{"compound": "amorphous Ga-Zn mixed oxide with a molar Ga-to-Zn ratio of 1:2", "system": "Zn atom (with a share of the trapped electrons; neighbours O at 1.96, 1.99 and 2.07 Å; nearest metal Ga at 2.55 Å; 1.65 Å from the defect) at an O vacancy (charge 0; the missing O was bonded to 1 Ga and 3 Zn; nearest metals Ga at 1.4 Å, Zn at 1.6 Å, Zn at 2.2 Å, Zn at 2.3 Å and Zn at 3.2 Å)", "method": "HSE06 ΔSCF on r2SCAN geometries", "remark": "not checked against measurements; a learned potential made the glass", "E_B(Zn 2p) − ⟨E_B(Zn 2p, defect-free film)⟩ [eV]": -0.53}